formula	system	method	remark	result
Ti at the Σ5 (310)[001] symmetric tilt boundary in body-centred cubic Mo	substitutional (Mo replaced), solute loading 3.19 atoms per nm²	PBEsol + Landauer transport	the same calculation in r2SCAN missed its lab check on pure metals' clean boundaries; the solute hardly binds there; the solute's site lies off the boundary plane; may not be converged	specific resistance added to the clean boundary's 0.118 fΩ m²; specific resistance 0.756 fΩ m²; mean electron reflection probability 48.9 %; Landauer conductance per area 0.6470 ×10¹⁵ S/m²
gas-phase reaction SiCl3(CH2CH2CH3) + SiH(NH2)3 → SiHCl2(CH2CH2CH3) + SiCl(NH2)3	second reactant: a molecular model of a hydride on nitride; surface modeled: silicon nitride	ωB97X-D3(BJ)	-	reaction entropy at 298 K and 1 bar 3.0 J/(mol K); zero-point contribution to the reaction enthalpy 0.7 kJ/mol